Simulation summary

r2SCAN gives Be5Te3Se2 (space group I-4m2) a modulus of rigidity of 47 GPa and a Young modulus of 114 GPa. r2SCAN+rVV10 gives chalcopyrite CuBSe₂ a modulus of rigidity of 55 GPa and a Young modulus of 139 GPa. r2SCAN gives trigonal USc₂O₆ (space group P-31m) a modulus of rigidity of 85 GPa and a Young modulus of 222 GPa. r2SCAN gives ScZr3N4 (space group Cmmm) a modulus of rigidity of 168 GPa and a Young modulus of 412 GPa. r2SCAN gives monoclinic TiCuKSe₃ (space group P2₁/m) a modulus of rigidity of 20 GPa and a Young modulus of 52 GPa. PBEsol predicts that CaCu6Ge2 (space group P4/mmm) has a modulus of rigidity of 44 GPa and a Young modulus of 116 GPa. r2SCAN predicts that MgCo2 (space group Fd-3m) has a modulus of rigidity of 63 GPa and a Young modulus of 161 GPa. r2SCAN gives orthorhombic NiK₂P₂ (space group Cmcm) a modulus of rigidity of 16 GPa and a Young modulus of 40 GPa. r2SCAN predicts that monoclinic Ga₄CdSb₄Se (space group Cm) has a modulus of rigidity of 30 GPa and a Young modulus of 75 GPa. r2SCAN+rVV10 predicts that CsAs2Te4 (space group P1) has a modulus of rigidity of 5 GPa and a Young modulus of 13 GPa. r2SCAN predicts that GaTiO3 (space group P-3) has a modulus of rigidity of 53 GPa and a Young modulus of 140 GPa. r2SCAN+U gives LiFePO4 (space group Pnma) a modulus of rigidity of 51 GPa and a Young modulus of 131 GPa. r2SCAN+rVV10 gives monoclinic Nb₃Te₄Se₂ (space group C2/m) a modulus of rigidity of 26 GPa and a Young modulus of 65 GPa. r2SCAN predicts that cubic ZnSc₃C (space group Pm-3m) has a modulus of rigidity of 74 GPa and a Young modulus of 178 GPa. r2SCAN+U predicts that monoclinic V₃MgCu₄KO₁₃ (space group P2₁/m) has a modulus of rigidity of 41 GPa and a Young modulus of 107 GPa. r2SCAN+rVV10 predicts that monoclinic FeSbS (space group P2₁/c) has a modulus of rigidity of 108 GPa and a Young modulus of 255 GPa. r2SCAN+rVV10 predicts that V5GaC2 (space group Immm) has a modulus of rigidity of 116 GPa and a Young modulus of 300 GPa. r2SCAN gives orthorhombic Ti₅SrO₁₁ (space group Pnma) a modulus of rigidity of 75 GPa and a Young modulus of 198 GPa. r2SCAN gives triclinic MoYN₂ (space group P-1) a modulus of rigidity of 147 GPa and a Young modulus of 364 GPa. r2SCAN+rVV10 predicts that orthorhombic C₃O₆N₈ (space group P2₁2₁2) has a modulus of rigidity of 7 GPa and a Young modulus of 19 GPa. r2SCAN predicts that orthorhombic CoTi₃N (space group Cmcm) has a modulus of rigidity of 110 GPa and a Young modulus of 275 GPa. r2SCAN predicts that monoclinic TiNaKO₃ (space group C2/c) has a modulus of rigidity of 30 GPa and a Young modulus of 79 GPa. r2SCAN predicts that hexagonal NiCo₃ (space group P6₃/mmc) has a modulus of rigidity of 114 GPa and a Young modulus of 293 GPa. r2SCAN predicts that CaGe(BO3)2 (space group R-3) has a modulus of rigidity of 75 GPa and a Young modulus of 192 GPa.